Computed values

| Compound | Space group | System | Theory | Remark | Result | expt. |
|---|---|---|---|---|---|---|
| BeZnSe2 | P3m1 | - | PET-MAD-S 1.6 (machine-learned potential) | - | E_f -0.9 eV per atom | - |
| FePtNi₆ | P4/mmm | -3% (001) biaxial strain | DFT (PBEsol) | - | net magnetic moment μ 0.8 μB/atom | - |
| ordered Hf₀.₅Zr₀.₂₅Ti₀.₂₅O₂ | Cm | -1.5% strain applied along the [001] axis | DFT (PBEsol) | - | a-axis length 11.11 angstrom; lattice parameter b 3.942 angstrom; cell parameter along the c axis 7.730 angstrom; density ρ 6.531 g/cm^3; mean nearest-neighbor separation 1.990 angstrom; shortest center-to-vertex distance in the Ti coordination polyhedron 1.901 angstrom | - |
| AlBPSb | R3m | - | DFT (PBE) | - | frequency of the lowest Γ-point optical mode (negative values denote imaginary frequencies) 99.39 1/cm; mean high-frequency relative permittivity 10.64; static refractive index n(0) averaged over directions 3.262 | - |
| BaSrZrSnO₆ | Pmmm | - | MACE-MPA-0 (machine-learned potential) | without LO-TO splitting | ω_max(Γ) 718 1/cm | - |
| wurtzite indium(III) nitride | - | - | DFT (PBE) | - | bulk modulus K 121 GPa | bulk modulus 139 GPa (wurtzite, from measured elastic constants) |
| IrRh₂Sn | I4/mmm | +3.6% axial strain along [001] at fixed cross-section | DFT (r2SCAN) | - | mean nearest-neighbor separation 2.819 angstrom; shortest center-to-vertex distance in the Rh coordination polyhedron 2.819 angstrom; largest Rh–ligand distance in the first coordination shell 2.819 angstrom | - |
| Ti₃Cr₂N₅ | C2/m | +0.8% (010) biaxial strain | rVV10 | - | electronic density of states near the Fermi level (within about 0.2 eV) 0.394 states/eV per atom; spin polarization near the Fermi level -16.87 %; largest local magnetic moment (spin contribution) 2.151 Bohr magnetons | - |